(101)-oriented alpha-cristobalite SiO2 with 4.9 Q3 Si-OH surface sites per nm², band of the Mo-N stretch of NH2 bonded to Mo (mixed with the wag of NH2 bonded to Mo; one mode per cell) at the reacting site after the step O-MoCl4* + NH3 → O-MoCl3(NH2)* + HCl (earlier: MoCl5 binds at O-H and loses Cl as HCl), simulation cell of 1.6 nm² / r2SCAN+rVV10 (remark: the product may have lower forms) / share of the named motion in the band: 57 %
β-Si3N4(0001) with 6.0 NH2 and 6.0 NH per nm², band of the bend of NH bonded to Hf and Si (mixed with the symmetric N-C stretch of CH3 bonded to N; one mode per cell) at the reacting site after the step N-H* + Hf(NMe2)4 → N-Hf(NMe2)3* + HNMe2, 1.5 nm² cell / r2SCAN+rVV10 (remark: the product may have lower forms) / share of the named motion in the band: 48 %